DFT results

rev-vdW-DF2 predicts that a two-dimensional crystal of PbAt2 (two layers, turned 180°, At over At) has an ionization energy of 5.97 eV.

N12-SX predicts that a two-dimensional crystal of scandium(III) selenide has an ionization energy of 6.80 eV.

DFT (LDA) gives a two-dimensional crystal of magnesium gallium sulfide Mg2Ga2S5 an ionization energy of 5.67 eV.

r2SCAN+D3(BJ) gives a two-dimensional crystal of calcium indium sulfide Ca2In2S5 (two layers, parallel, S over In) an ionization energy of 5.89 eV.

r2SCAN+rVV10 gives a sheet of SrH2S2 (two layers, turned 180°, H over S) an ionization energy of 5.49 eV.

TM gives a two-dimensional crystal of chromium sulfide chloride (two layers, turned 180°, Cl over Cr) (remark: doubtful) an ionization energy of 6.58 eV.